Simulation summary

the reaction CH3OH* → CH3* + OH* on Mo(110) precovered with 8.9 Cl per nm² (1.12 nm² cell) was studied in r2SCAN+rVV10//rev-vdW-DF2 (remark: the same calculation in rev-vdW-DF2 missed its lab check on clean surfaces' barriers; the layer rearranges into a higher form than its reference, and a lower one may exist; it binds differently on the clean surface), where its ΔE_a,app (covered − clean), with gas-phase reference states equals 1.07 eV.